SnAg2Se2Te(010) surface in Cmc21, d_slab = 7.5 Å by HISS → electron affinity 4.0 eV
Al3BP3As(100) surface in Pmm2, d_slab = 9.2 Å by N12-SX → electron affinity 4.6 eV
Mo5Se9Te in Cm, sheet, 1 layer by LDA (remark: doubtful) → electron affinity 4.3 eV
BeNaP(11-20) surface in P-6m2, d_slab = 3.7 Å by HSE12s → electron affinity 1.9 eV
AlInSe3, nanosheet by PBEsol (remark: doubtful) → electron affinity 5.1 eV
Sb2SSeTe in C2/m, sheet, 2 layers by HISS → electron affinity 4.6 eV
ScCuSnS3 in Cmc21, (110) surface, 7.2 Å film by HSE12 → electron affinity 3.3 eV
AlInCu2Se4(100) surface in I-42m, d_slab = 8.5 Å by HSE06 → electron affinity 4.0 eV
PtBa6S5(010) surface in C2/m, d_slab = 6.7 Å by rev-vdW-DF2 → electron affinity 2.9 eV
NaRbO(100) surface in P4/nmm, d_slab = 8.1 Å by SCAN → electron affinity 1.0 eV
AuLaO(11-20) surface in R-3m, d_slab = 8.1 Å by r²SCAN+D3(BJ)-ATM → electron affinity 2.7 eV
K2HOBr(100) surface in P21/m, d_slab = 6.3 Å by r2SCAN → electron affinity 0.7 eV
Rb2NiS2, (010) film, about 11 Å thick (on the ordered crystal's own axes), with O for the outermost S by r2SCAN → electron affinity 2.0 eV
LaTl5Te4 in C2/m, (010) surface, 9.2 Å film by N12 → electron affinity 3.0 eV
RaF2 in Fm-3m, (110) surface, 6.7 Å film by HSE06 → electron affinity 0.7 eV
copper indium disulfide(11-20) surface in R3m, d_slab = 5.8 Å by r2SCAN → electron affinity 4.5 eV [measured: CuInS2 (chalcopyrite, I-42d): electron affinity 4.04 eV]